Computed values

triclinic C12H19NO3 (P1, triclinic) was studied in r²SCAN+SOC, where its spin splitting ΔE_VB equals 0.00 meV and its conduction band spin-splitting energy equals 0.00 meV.

Within r²SCAN, Ca8Cu2Zn (Cm) is found to have a ρλ along the worst axis of 36.7 ×10⁻¹⁶ Ω m².

Within r²SCAN, monoclinic Nb3Mn8In (Cm, monoclinic) is found to have an elastic constant C44 of 72.6 GPa, an elastic constant C55 of 67.7 GPa, an elastic constant C66 of 87.3 GPa, an elastic constant C15 of -11.7 GPa, an elastic constant C25 of 3.2 GPa and an elastic constant C35 of 6.6 GPa.

Within r²SCAN, Ti2RhIn (P4/mmm) is found to have an electric field gradient V_zz at Ti of 0.60 ×10²¹ V/m², an EFG asymmetry (Ti) of 0.00, a magnitude of the Ti quadrupole coupling constant of 3.60 MHz, a highest Ti NQR frequency of 0.771 MHz, an electric field gradient V_zz at Rh of 1.95 ×10²¹ V/m² and an EFG asymmetry (Rh) of 0.00.

triclinic Sc5Hf2Zr5 (P-1, triclinic) was studied in r²SCAN, where its scandium 3d density of states at the Fermi energy per eV per scandium atom equals 0.79, its hafnium 5d density of states at the Fermi energy per eV per hafnium atom equals 1.01 and its zirconium 4d density of states at the Fermi energy per eV per zirconium atom equals 0.97.

Within r²SCAN, Na3LiBe2F8 (P21/c) is found to have an electron effective mass m_n* (density of states) of 0.63 mₑ, a N_c at 300 K of 1.3e+19 per cm³, a CB1–CB2 separation of 1.28 eV, a m_h* (DOS) of 34 mₑ, a N_v at 300 K of 4.9e+21 per cm³ and an energy separation between the two highest valence bands of 0.00 eV.

Within r²SCAN, hexagonal Sr5InGa5 (P-6m2, hexagonal) is found to have a Ga 4p PDOS per atom integrated over occupied states of 2.5 and a normalized first moment of the occupied Ga 4p projected density of states about E_F of -2.52 eV.

cubic La2NiGa6 (Fm-3m, cubic) was studied in r²SCAN, where its elastic constant C11 equals 156 GPa, its elastic constant C12 equals 44.8 GPa and its elastic constant C44 equals 35.2 GPa.

cubic LiRhZnSn (F-43m, cubic) was studied in r²SCAN, where its interband imaginary permittivity ε″ at 3 eV equals 11 and its interband imaginary permittivity ε″ at 5 eV equals 7.0.

triclinic C13H15ClO7 (P1, triclinic) was studied in r²SCAN+rVV10, where its minimum hydrogen–oxygen bond distance d_min equals 0.97 Å, its minimum carbon–hydrogen bond distance d_min equals 1.08 Å, its minimum carbon–oxygen bond distance d_min equals 1.24 Å, its nearest-neighbour C–C distance equals 1.34 Å and its minimum carbon–chlorine bond distance d_min equals 1.81 Å.

Within HSE, Zn4OS3 (P-43m) is found to have a calculated energy gap of 2.3 eV.

Within HSE, orthorhombic La4As2S9 (Pbcn, orthorhombic) is found to have a calculated energy gap of 2.9 eV.

tetragonal CrPd14Bi (P4/mmm, tetragonal) was studied in r²SCAN, where its average Bader volume of Cr equals 11.0 Å³, its average Bader volume of Pd equals 15.6 Å³ and its average Bader volume of Bi equals 17.2 Å³.

triclinic C5H5AuClNO (P-1, triclinic) was studied in r²SCAN+rVV10, where its N 2p PDOS per atom integrated over occupied states equals 3.7, its N 2p-band center vs. VBM (occupied states) equals -6.35 eV, its H 1s PDOS per atom integrated over occupied states equals 0.6, its H 1s-band center vs. VBM (occupied states) equals -7.16 eV, its Au 5d PDOS per atom integrated over occupied states equals 9.5 and its Au 5d-band center vs. VBM (occupied states) equals -2.29 eV.

Within r²SCAN, monoclinic lanthanum tungsten nitride (LaWN3) (C2/c, monoclinic) is found to have a hole effective mass at 11° from the normal to the bc plane of 1.6 mₑ, a hole eff. mass (11° from c) of 3.1 mₑ and a b-axis hole mass m_h,b of 6.1 mₑ.

CuTi(PO4)2 (P1) was studied in r²SCAN+U, where its calculated min. direct gap equals 1.38 eV.